Within rMS-RPBEl, Ba2AuAg3Sn4 [P-4m2, no. 115] is found to have a density of states within about 0.4 eV of the Fermi level of 0.469 states/eV per atom.

Within BEEF-vdW, Ca3Ir4Sn4 [I-42m] is found to have a density of states within about 0.4 eV of the Fermi level of 0.474 states/eV per atom.

Within GAM, Fe substituting for Nb in NbSi4C5 [P3m1] (1 in 7) is found to have a density of states within about 0.4 eV of the Fermi level of 0.145 states/eV per atom, a net spin moment of the cell of 0.003 μB and a largest spin moment on one atom of 2.819 μB.

A neutral interstitial carbon atom (C_i) in In3Te [R-3m, no. 166] (28-atom cell) was studied in HSE06, where its density of states within about 0.4 eV of the Fermi level equals 0.327 states/eV per atom.

Lu substituting for Y (6-fold site) in Y7RuI12 [R-3] (1 in 14) was studied in rMS-RPBEl, where its density of states within about 0.4 eV of the Fermi level equals 0.408 states/eV per atom, its spin polarisation near the Fermi level equals -17.72 %, its net spin moment of the cell equals 1.981 μB and its largest spin moment on one atom equals 0.094 μB.

Zn substituting for Al (site 6 of 10) in Ag3Al5 [P3m1] (10% Zn) was studied in SCAN+rVV10, where its density of states within about 0.4 eV of the Fermi level equals 0.335 states/eV per atom.

Within PBEsol, a neutral platinum-site vacancy (V_Pt) (site 5 of 5) in WPt14Pd [P4/mmm, no. 123] (32-atom cell) is found to have a density of states within about 0.4 eV of the Fermi level of 1.167 states/eV per atom.

Within rev-vdW-DF2, rhodium substituting for platinum (Rh_Pt) in orthorhombic platinum silicide (6.25% Rh) is found to have a density of states within about 0.4 eV of the Fermi level of 0.254 states/eV per atom.

Within HSE06, copper substituting for iridium (Cu_Ir) in Cu3Au-type VIr3 (1 in 24) is found to have a density of states within about 0.4 eV of the Fermi level of 0.410 states/eV per atom.

Within vdW-DF3-opt1, Ti8Al15Ge [C2] is found to have a density of states within about 0.4 eV of the Fermi level of 0.478 states/eV per atom.

Within HSE06, Pb substituting for Ga (12-fold site) in ZrMnGa5 [P4/mmm] (1 in 20) is found to have a density of states within about 0.4 eV of the Fermi level of 0.347 states/eV per atom, a spin polarisation near the Fermi level of -7.53 % and a largest spin moment on one atom of 3.189 μB.

Within TASK, Y2Cr2CoAl [C2/m, no. 12] is found to have a density of states within about 0.4 eV of the Fermi level of 0.981 states/eV per atom.

BaYSb [I4/mmm, no. 139] was studied in vdW-DF-C09, where its density of states within about 0.4 eV of the Fermi level equals 1.155 states/eV per atom.

Hf2TiNi4Ge4 [Immm, no. 71] was studied in r2SCAN+rVV10, where its density of states within about 0.4 eV of the Fermi level equals 0.408 states/eV per atom.

Ag11AuSn4 [Pm, no. 6] (close pair) was studied in HSE06 (remark: doubtful), where its density of states within about 0.4 eV of the Fermi level equals 0.249 states/eV per atom.

Neutral cobalt on the germanium site (Co_Ge) in Ba3Co4Ge4 [I-43m, no. 217] (33-atom cell) was studied in PBEsol, where its density of states within about 0.4 eV of the Fermi level equals 0.819 states/eV per atom, its spin polarisation near the Fermi level equals -5.51 %, its net spin moment of the cell equals 3.016 μB and its largest spin moment on one atom equals 1.559 μB.

Titanium substituting for zirconium (Ti_Zr) (14-fold site) in Zr6IrTe2 [P31m, no. 157] (1 in 18) was studied in r2SCAN+SOC, where its density of states within about 0.4 eV of the Fermi level equals 0.645 states/eV per atom.

Within PBEsol, silver substituting for iridium (Ag_Ir) in CaIrPtSi2 [Cmme, no. 67] (1 in 6) is found to have a density of states within about 0.4 eV of the Fermi level of 0.365 states/eV per atom.

Ta substituting for Pt in PtCoO2 [R-3m] (1 in 7) was studied in optB88-vdW, where its density of states within about 0.4 eV of the Fermi level equals 0.431 states/eV per atom.

Tellurium substituting for molybdenum (Te_Mo) in cubic perovskite BaMoO3 (12.5% Te) was studied in r2SCAN+D3(BJ)+SOC (remark: doubtful: the cell's symmetry or starting geometry may have kept it from a lower structure), where its density of states within about 0.4 eV of the Fermi level equals 0.367 states/eV per atom.

A neutral Rh interstitial in YRh2As2 [P4/nmm] (30-atom cell) was studied in HSEsol, where its density of states within about 0.4 eV of the Fermi level equals 0.400 states/eV per atom.

Within SG4, a neutral native titanium interstitial (Ti_i) in Ti6Co5 [Cmmm, no. 65] (33-atom cell) is found to have a density of states within about 0.4 eV of the Fermi level of 1.124 states/eV per atom.

Within r2SCAN+rVV10, osmium substituting for iron (Os_Fe) (next to 3 Co, 7 Fe and 4 Ga) in Fe4CoGa2 [R-3m, no. 166] (1 in 16) is found to have a density of states within about 0.4 eV of the Fermi level of 0.610 states/eV per atom, a spin polarisation near the Fermi level of -39.48 % and a largest spin moment on one atom of 2.749 μB.

Within vdW-DF2, tI32-BaGe3 is found to have a density of states within about 0.4 eV of the Fermi level of 0.429 states/eV per atom.

Bismuth substituting for gallium (Bi_Ga) in L12 Fe3Ga (1 in 8) was studied in r2SCAN+rVV10, where its density of states within about 0.4 eV of the Fermi level equals 0.446 states/eV per atom, its spin polarisation near the Fermi level equals -30.92 %, its net spin moment of the cell equals 59.4 μB and its largest spin moment on one atom equals 2.640 μB.

Within PBEsol, La2Ag2Al3 [C2/m, no. 12] is found to have a density of states within about 0.4 eV of the Fermi level of 0.644 states/eV per atom.

A neutral copper-site vacancy (V_Cu) in MnAu5Cu [P4/mmm, no. 123] (28-atom cell) was studied in HSE06, where its density of states within about 0.4 eV of the Fermi level equals 0.186 states/eV per atom, its spin polarisation near the Fermi level equals -0.86 %, its net spin moment of the cell equals 19.42 μB and its largest spin moment on one atom equals 4.623 μB.

Neutral hafnium on the iron site (Hf_Fe) (16-fold site) in HfFe5 [F-43m, no. 216] (24-atom cell) was studied in r2SCAN, where its density of states within about 0.4 eV of the Fermi level equals 0.427 states/eV per atom, its spin polarisation near the Fermi level equals -15.14 %, its net spin moment of the cell equals 42.27 μB and its largest spin moment on one atom equals 3.037 μB.

Within SG4, NbSiSb [P4/nmm, no. 129] is found to have a density of states within about 0.4 eV of the Fermi level of 0.226 states/eV per atom.

A neutral aluminum-site vacancy (V_Al) (6-fold site) in Y3PdAl5 [P31m, no. 157] (27-atom cell) was studied in TPSS, where its density of states within about 0.4 eV of the Fermi level equals 0.434 states/eV per atom.

A neutral silver-site vacancy (V_Ag) (site 4 of 4) in Ag7Cu [P-1, no. 2] (24-atom cell) was studied in PBEsol (remark: doubtful: the k-mesh, or the interpolation on it, may be too coarse), where its density of states within about 0.4 eV of the Fermi level equals 0.259 states/eV per atom.

I substituting for Te (site 2 of 2) in Sc4GeTe3 [Cmmm] (1 in 12) was studied in PBEsol, where its density of states within about 0.4 eV of the Fermi level equals 0.506 states/eV per atom.